[PBE+D3(BJ)] S2 Se1 Sn2 Te1 (P3m1): a = 3.793 Å, cell parameter along the c axis = 12.17 Å, D_calc = 5.564 g cm⁻³, mean NN distance = 2.705 Å, minimum first-shell distance around Te = 2.926 Å, distance from Te to its farthest first-shell neighbor = 2.926 Å
[PBE] SiGeC14 (Imm2), +1.5% biaxial strain in the (100) plane: a = 5.356 Å, lattice parameter b = 5.539 Å, cell parameter along the c axis = 7.884 Å, D_calc = 3.817 g cm⁻³, mean NN distance = 1.613 Å, minimum first-shell distance around Si = 1.766 Å